First-principles data

Formula	Space group	Method	Result
BaGeS2	P21/c	r²SCAN+rVV10	hole effective mass at 3° from the normal to the ab plane 1.2 m0; hole eff. mass (3° from a) 1.5 m0; mh* along b 2.5 m0
NpSrBa2S6	P21/c	r²SCAN+rVV10 shifted to the HSE06 gap	theoretical optical absorption onset relative to Eg 0.12 eV; direct absorption onset at α = 10 μm⁻¹ 1.98 eV; direct absorption coefficient at 589 nm 19 per μm; theoretical maximum power conversion efficiency of a 0.5 μm thick solar cell from direct absorption 25.3 %
InAsSe3S	P1	r²SCAN+rVV10	As–S nearest-neighbor distance 2.18 Å; As–Se nearest-neighbor distance 2.33 Å; In–S nearest-neighbor distance 2.50 Å
BiSb2Se4	Cmcm	r²SCAN+rVV10	(ρλ)_max (worst transport axis) 32.0 ×10⁻¹⁶ Ω m²
C14H10O2N4	P-1	r²SCAN+rVV10	C–H nearest-neighbor distance 1.08 Å; C–N nearest-neighbor distance 1.32 Å; C–O nearest-neighbor distance 1.35 Å; distance between nearest carbon atoms 1.38 Å
GdSc3(BO3)4	R32	DFT (r2SCAN)	cell volume per atom 11 Å³ per atom
Ga2Cu2PdLa	Cmmm	DFT (r2SCAN)	shear elastic modulus 41.2 GPa; Young's modulus E 110 GPa; transverse contraction ratio 0.33; crystal density 8.20 g cm⁻³; bulk modulus B 107 GPa; universal anisotropy factor AU 0.26
InSHSe	Cmc21	r²SCAN+rVV10 shifted to the HSE06 gap	zero-frequency electronic refractive index 2.47; electronic dielectric constant 6.09; RI at 589 nm 2.66; Δn(λ → ∞) 0.103; birefringence at a wavelength of 589 nm 0.182; direct absorption onset at α = 1 μm⁻¹ 2.47 eV